Simulation summary

compound	system	theory	remark	result
β-Si3N4(0001) with 6.0 NH2 and 6.0 NH per nm²	surface N atom (bonded to 2 H and Si, and to N of the adsorbate; level with the adsorbate-free surface's top heavy atom) beside intact adsorbed NH, coverage 0.67 per nm²	r2SCAN ΔSCF on r2SCAN+rVV10 geometries	its lab check passed, but had no case like this; at best metastable, as a reacted form is lower	N 1s core-level binding energy (CLBE, from the surface's pre-adsorption vacuum level, aligned to one measured peak) 405.24 eV; ΔEB(N 1s) relative to the substrate line 4.82 eV; N 1s initial-state shift vs. the substrate line 3.99 eV; final-state component of the N 1s CLS (referenced to the substrate line) 0.83 eV
W (110), bare	reaction Mo(CO)6 → Mo(CO)5* + CO* at a full inhibitor layer of N,N-dimethylaniline (bound by PhNMe2 → C8H10N* + ½ H2; 2.0 per nm²), less one molecule per cell,, surface cell area 1.48 nm², p = 10 Pa	transition-state theory on optB88-vdW//r2SCAN+rVV10	not checked against measurements; from a constrained structure, not a true saddle; other bonds change too; with estimated vibrations	log10 of the surface reaction rate constant relative to the adsorbed state, k in s⁻¹, T = 250 °C 12.9
CH3C(C)CHC* dissociation to CH2C(C)CHC* + H* at the (0001) surface of ruthenium	-	rev-vdW-DF2	not checked against measurements	ΔE_rxn (species adsorbed separately) -0.09 eV
TiN(111), with a full layer of O in the places of the next N, and H on one O in three, carrying the product of Mo(CO)6 → Mo(CO)5* + CO	H2 adsorbed, 0.93 nm² of surface per supercell	transition-state theory on rev-vdW-DF2//r2SCAN+rVV10	not checked against measurements; the precursor's own reaction is doubtful	log10 of the first-order rate constant for molecular desorption in s⁻¹ at 350 °C 13.1; log10 of the first-order rate constant for molecular desorption in s⁻¹ at 450 °C 13.1
reaction CH2C* → CH2* + C* on Si-terminated TiSi(210) (axes b < c < a)	-	harmonic transition-state theory on rev-vdW-DF2	this method missed its lab check on barriers; the surface itself rearranges	common logarithm of the rate constant of the back reaction in s⁻¹ per site, at 300 °C and unit coverages 1.9
O vacancy near the interface of a Hf0.5Zr0.5O2 and SiO2 bilayer on Si(001), Hf0.5Zr0.5O2 outermost	1.8 Å into the amorphous Hf0.5Zr0.5O2 from interface 3, the second interface of SiO2 with Hf0.5Zr0.5O2, at a site bonded to 1 Hf + 1 Si	HISS	one site in one model; one charge is only metastable; not converged with the cell's size; the same calculation in HSE06 missed its lab check	(+1/0) charge transition level above the Si VBM -1.57 eV
the reaction SiBr2Cl* → SiBrCl* + Br* on Si-terminated Mo3Si(110)	-	rev-vdW-DF2	this method missed its lab check	forward activation barrier from the adsorbed reactant 0.20 eV
the gas-phase reaction Mg(OtBu)2 → Mg(OtBu) + OtBu	-	ωB97M(2)//PBE0-D3(BJ)	not checked against measurements	enthalpy of bond dissociation at 298 K 387.3 kJ/mol
hydroxylated tetragonal SrTiO3(001), SrO-ended, with 3.3 OH that bridge two Sr and 3.3 lattice OH per nm²	band of the O-H stretch of hydrogen-bonded OH bonded to two Sr and Ti (4 modes per cell), 1.2 nm² cell	r2SCAN+rVV10	the real surface's full reconstruction is left out	mean length of the bonds involved in the stretch 1.012 Å; interatomic force constant along the bond axis, from the Cartesian Hessian 28.3 eV/Å²; HB length (H...O) 1.55 Å
amorphous InGaZnO4	reaction Ga-O + H2 → Ga-H + H-O of one molecule with one Ga-O bond, at one 1.89 Å bond picked for a low transition state, with the attacked Ga bonded to 5 O, and the leaving O to 2 Ga and 1 Zn at angles of 96° and 149° to the bond	r2SCAN+rVV10	this method missed its lab check on reaction energies; a learned potential made the glass; other bonds change too; the search is unsure in glasses with a metal; reducing the cations instead may be far more favourable; the attacked bond doesn't fully break	Gibbs free energy of reaction at 25 °C with each gas at 1 bar 0.46 eV; Gibbs free energy of reaction at 400 °C with each gas at 1 bar 0.97 eV; Gibbs free energy of reaction at 900 °C with each gas at 1 bar 1.65 eV
amorphous SiO2 with 4.1 OH per nm²	reaction WF6 → WF5* + F* at a full inhibitor layer of acetic acid (bound by AcOH + OH* → C2H3O2* + H2O; 3.4 per nm²), 1.45 nm² cell, gas at 10 Pa	transition-state theory on optB88-vdW//r2SCAN+rVV10	not checked against measurements; one patch of a glass that a learned potential made; the slab has a lower form; with estimated vibrations	log10 of the surface reaction rate constant relative to the adsorbed state, k in s⁻¹, T = 400 °C 2.5
rutile-structured TiO2 with 2 aluminum substituted for titanium and 1 missing oxygen atom per 16 formula units	monodomain (001) epilayer, 0% biaxial strain, most stable arrangement identified, sp. gr. Cm, ideal rutile crystal axes a ≤ b, constant-strain conditions at 0 K	PBEsol	the same calculation in r2SCAN+rVV10 missed its lab check; functionals disagree over twofold along one direction; functionals disagree on whether it's polar; the cell is polar, so this may be a frozen ferroelectric's response; undoped rutile TiO2 comes out much too soft	smallest principal value of the zero-frequency dielectric tensor 71.2; middle eigenvalue of the static dielectric tensor 152; largest principal static dielectric constant 284
TDMAH adsorbed on clean Pd(111)	coverage 0.95 × 10¹⁴ cm⁻², molecular state	r2SCAN+rVV10	-	minimum Hf-Pd distance between adsorbate Hf and surface Pd 2.74 Å; minimum N-Pd distance between adsorbate N and surface Pd 2.09 Å; largest change in d(Hf–N) from the free to the adsorbed molecule 0.289 Å; largest change in d(C–N) from the free to the adsorbed molecule 0.020 Å
antipolar orthorhombic (Pbca) Hf0.5Zr0.5O2 with Mg on 3.12% of the cation sites and compensating vacancies on 1.56% of the O sites	clamped to the polar phase's (001) plane at -2% biaxial strain, in its own lowest orientation, one quasi-random Zr16Hf15MgO63 cell	r2SCAN+rVV10	not checked against measurements	smallest pseudocubic lattice constant 4.937 Å; second-longest pseudocubic lattice parameter 5.137 Å; longest pseudocubic lattice parameter 5.244 Å
isolated neutral Sc–Sc diatomic system	lowest electronic state found, relative to the separated-atom limit	scalar-relativistic Hartree-Fock	not checked against measurements	energy relative to the separated atoms at R = 1.8 Å 5.702 eV; energy relative to the separated atoms at R = 2 Å 3.597 eV; energy relative to the separated atoms at R = 2.2 Å 2.183 eV
Al/P co-substituted rutile TiO2 (1 Al and 1 P per 16 f.u., each replacing one Ti)	most stable configuration found, cell and ions fully relaxed, P1 symmetry, ideal rutile axes (a ≤ b)	LDA	the same calculation in r2SCAN+rVV10 missed its lab check; the rutile cell can't hold a distortion that may lower it; the cell is polar, so this may be a frozen ferroelectric's response; undoped rutile TiO2 comes out much too soft	frequency of the soft mode polarized along a 79 cm^-1; soft-mode frequency (E ∥ b) 91 cm^-1; ω_soft (E ∥ c) 79 cm^-1; soft-mode share of the a-axis lattice permittivity 0.23; soft-mode dielectric strength normalised to the sum over all polar phonons (E ∥ b) 0.16; fractional soft-mode contribution to ε_ion along c 0.23
hydroxylated (-111) face of monoclinic-phase HfO2 with singly coordinated OH at 2.3 nm⁻² and bridging OH at 2.3 nm⁻²	band of the Zn-O stretch of O bonded to two Hf and Zn (mixed with the motion of the slab's own bonds; 2 modes per cell) at the reacting site after the step O-H* + ZnEt2 → O-ZnEt* + C2H6, computational cell 1.3 nm² in area	PBEsol	not checked against measurements; the product may have lower forms; less sure, as it couples to atoms that were held	out-of-plane IR intensity per cell 66 km/mol
reactant adduct of the vapor-phase abstraction step TiF4 + H → TiF3 + HF	calculated as a doublet	PW6B95-D3(BJ)//ωB97X-D3(BJ)	not checked against measurements	enthalpy relative to the separated reactants at 298 K -0.7 kJ/mol
reaction Cu(C2H5)* + H* → Cu* + C2H6* on Al-terminated θ-CuAl2(001)	-	harmonic transition-state theory on rev-vdW-DF2	this method missed its lab check on barriers; a lower minimum lies just before the saddle	200 °C forward rate constant per site at unit coverages, log10(k/s⁻¹) 5.7; 300 °C forward rate constant per site at unit coverages, log10(k/s⁻¹) 6.9; 400 °C forward rate constant per site at unit coverages, log10(k/s⁻¹) 7.7
the Al adatom on fcc Al(331)	ideal cut	RPBE	not checked against measurements	formation energy, with the bulk as the reference state 0.21 eV
amorphous In-Ga-Zn oxide (In:Ga:Zn = 1:3:6)	O atom (bonded to 1 In, 1 Ga and 1 Zn; 3.09 Å from the defect) at an O vacancy (charge 0; the missing O was bonded to 1 In, 1 Ga and 2 Zn; nearest metals Ga at 1.7 Å, Zn at 1.7 Å, Zn at 1.9 Å, In at 2.8 Å and Ga at 3.5 Å)	r²SCAN	not checked against measurements; a learned potential made the glass; with the core hole its sign may differ	initial-state O 1s core-level shift (CLS) from the mean O binding energy in the defect-free film -0.19 eV; ΔEB(O 1s, initial state) with respect to the same site in the defect-free cell -0.17 eV
non-crystalline In–Ga–Zn oxide with [In]:[Ga]:[Zn] = 3:1:1	Ga atom (bonded to 4 O; 3.17 Å from the defect) at an O vacancy holding one H (charge +1; as H on metal; the missing O was bonded to 3 In; nearest metals In at 2.1 Å, In at 2.1 Å, In at 2.1 Å, Ga at 3.5 Å and In at 3.8 Å)	r²SCAN	not checked against measurements; a learned potential made the glass; without the cell's charged background, about 0.2 eV higher per unit of positive charge; with the core hole its sign may differ	initial-state Ga 1s core-level shift (CLS) from the mean Ga binding energy in the defect-free film 0.14 eV; ΔEB(Ga 1s, initial state) with respect to the same site in the defect-free cell 0.03 eV
bare (111)-oriented iridium surface	C atom (bonded to 3 H and N; one of 6 alike) of intact adsorbed SiH(NMe2)3, 0.98 nm⁻² coverage	r2SCAN ΔSCF on r2SCAN+rVV10 geometries	not checked against measurements; at best metastable, as a reacted form is lower	C 1s core-electron binding energy shift (ΔCEBE) from C attached to 3 H and one N in gaseous (Me2N)3SiH, with the substrate's pre-adsorption work function φ added -0.31 eV; initial-state part of the C 1s shift (relative to C bonded to 3 H and N in gaseous SiH(NMe2)3, after adding the adsorbate-free surface's work function) 1.78 eV; final-state (screening) part of the C 1s shift (relative to C bonded to 3 H and N in gaseous SiH(NMe2)3, after adding the adsorbate-free surface's work function) -2.09 eV
gas-phase reaction Mo(MeCp)(CO)2(NO) → Mo(MeCp)(CO)2 + NO	-	a collision-limit estimate on ωB97M-V//PBE0-D3(BJ)	not checked against measurements; unsure, as CCSD(T) disagrees; a ground state's spin is unsure	upper-limit estimate of log10(k∞ / s⁻¹) at T = 200 °C -14.4; upper-limit estimate of log10(k∞ / s⁻¹) at T = 300 °C -8.5; upper-limit estimate of log10(k∞ / s⁻¹) at T = 400 °C -4.4
gaseous BClI⁻	singlet, anion of: chloroiodoboron	ωB97X-D3(BJ)	-	B–Cl distance 1.852 Å; B–I distance 2.429 Å; bond angle ∠(Cl–B–I) 102 deg
Hf in place of one Al atom 5.3 Å below the Al-terminated Al3Ta(110) surface	-	BEEF-vdW on rescaled rev-vdW-DF2 geometries	the same calculation in rev-vdW-DF2 missed its lab check on pure metals	E_sub (Hf replacing Al, solid Hf and Al as references) 1.28 eV
non-crystalline In–Ga–Zn oxide with [In]:[Ga]:[Zn] = 5:1:3	O atom (bonded to 2 In and 1 Ga; 3.20 Å from the defect) at interstitial H (charge +1; as a hydroxyl; nearest metals Ga at 2.4 Å, Zn at 2.5 Å, Zn at 2.6 Å, Zn at 3.1 Å and Ga at 3.2 Å)	HSE06 on r2SCAN geometries	such values missed their lab check; a learned potential made the glass; includes a lasting rearrangement of the glass	¹⁷O quadrupole coupling C_Q (eQV_zz/h) 4.98 MHz
a 2-atom Cu cluster on Si(100)-(2×1), with one NH2 and one H on each dimer, and every NH2 on the same side of the row	lowest form found, unreacted with the surface	rev-vdW-DF2	the same calculation in r2SCAN+rVV10 missed its lab check; may include a change of the surface itself; an atom lies within the surface; a much lower form may have been missed; rests on an intact structure that is metastable against reacting with the surface	excess energy per atom relative to the bulk metal 1.26 eV; average energy per atom needed to remove all atoms of the cluster from the surface to vacuum as free atoms 2.34 eV
acid-promoted hydrolysis of the Zr–N linkage in Zr(OH)3-NH2, a molecular model of surface-oxidised zirconium nitride, by H3O⁺ in the aqueous phase	3 extra explicit H2O, [etchant] = 1 M, hydrolysis pathway	ωB97M-V/SMD//B3LYP-D4	this method missed its lab check; includes the metal's uptake of water; the metal may hold too few waters	relative Gibbs energy of the pre-reactive complex (25 °C, separated reactants as zero) -127.4 kJ/mol; ΔGTS relative to the free reactants for Zr–N bond scission at 25 °C -73.1 kJ/mol; ΔG of the product complex vs. separated reactants (25 °C) -112.5 kJ/mol
gas-phase DEA pathway from Si(SiCl3)Cl2 to the fragment anion SiCl3⁻ and its neutral counterpart SiCl2	-	CCSD(T)//ωB97X-D3(BJ)	not checked against measurements	thermochemical reaction threshold ΔE(0 K) -1.38 eV
antiperovskite Sc3PbB	crystal structure from r2SCAN	PBEsol	-	vF (Fermi-surface average) 2.64 ×10⁵ m/s
surface reaction BN(ads) → B(ads) + N(ads) on Si-terminated NiSi2(111)	-	harmonic transition-state theory on rev-vdW-DF2	this method missed its lab check on barriers; the surface itself rearranges	log10 k_fwd (s⁻¹) at 200 °C -11.0; log10 k_fwd (s⁻¹) at 300 °C -6.9; log10 k_fwd (s⁻¹) at 400 °C -4.0